r2SCAN+U gives Zn2Ni11O13 [Immm] an average electron effective mass of 0.32 m_e.

r2SCAN+U predicts that WO(PO4) [Pna2_1] has an average electron effective mass of 1.10 m_e.

r²SCAN predicts that Ac2H2SeS [P-3m1] has an average electron effective mass of 0.40 m_e.

r2SCAN+rVV10 predicts that SnAs4Se7 [P-3m1] has an average electron effective mass of 0.23 m_e.

r2SCAN+rVV10 predicts that LiAgCu2Br4 [I-42m] has an average electron effective mass of 0.28 m_e.

r2SCAN+rVV10 gives C6H3ClN2O5 [P2_1] an average electron effective mass of 4.50 m_e.

r²SCAN predicts that Sc3Cu3Sb4 [I-43d] has an average electron effective mass of 0.38 m_e.

r2SCAN+U gives BaNiF5 [Immm] an average electron effective mass of 7.40 m_e.

r2SCAN+U predicts that BaLaCrTiO6 [F-43m] has an average electron effective mass of 0.96 m_e.

r²SCAN gives Sr3VN3 [Cmcm] an average electron effective mass of 1.10 m_e.

r2SCAN+rVV10 gives Tl2IF5 [P-1] an average electron effective mass of 0.78 m_e.

r2SCAN+rVV10 predicts that C6H5O3N [P2_1/m] has an average electron effective mass of 2.30 m_e.

r2SCAN+rVV10 predicts that C9H12N2O5 [P2_1] has an average electron effective mass of 18.00 m_e.

r2SCAN+U predicts that Y2MoO5 [Pnma] has an average electron effective mass of 2.10 m_e.

r2SCAN+U+rVV10 gives Ca3MnBr8 [R-3m] an average electron effective mass of 0.76 m_e.

r2SCAN+rVV10 predicts that HgTe [Pnma] has an average electron effective mass of 0.16 m_e. In experiments on HgTe (F-43m), the electron mass is 0.029 m_e.

r2SCAN+U gives Ba2MnPoO6 [Fm-3m] an average electron effective mass of 0.27 m_e.

r2SCAN+rVV10 predicts that BaInAsO [Pmc21] has an average electron effective mass of 0.25 m_e.

r2SCAN+rVV10 predicts that C12H8Br2MnN4 [Pnnm] has an average electron effective mass of 3.60 m_e.

r²SCAN predicts that Ca6Co(CN2)2N3 [P21212] has an average electron effective mass of 0.78 m_e.

r2SCAN+rVV10 predicts that Rb3Y2PuSe6 [C2/m] has an average electron effective mass of 16.00 m_e.

r²SCAN predicts that La3EuHf4O14 [R-3m] has an average electron effective mass of 15.00 m_e.

r2SCAN+rVV10 gives K4CuAgSb2 [C2/m] an average electron effective mass of 0.42 m_e.

r²SCAN predicts that BaCu2(PO4)2·H2O [P2_12_12_1] has an average electron effective mass of 17.00 m_e.